alpha-cristobalite SiO2(101) with 4.9 surface NH2 sites/nm², reaction Mo(CO)6 → MoC6O6(NH2)* (in which the surface's Si-N bond parts, with what it took from the surface in brackets), 1.63 nm² periodic slab model | r2SCAN+rVV10 (remark: the slab has a lower form; the surface is metastable, as it has a lower form) | O–Si separation at the saddle point for the bond that forms 1.92 angstrom | C–N separation at the saddle point for the bond that forms 1.46 angstrom | Si–N separation at the saddle point for the bond that breaks 1.98 angstrom | lower bound on the imaginary frequency along the reaction coordinate at the transition state 56 cm^-1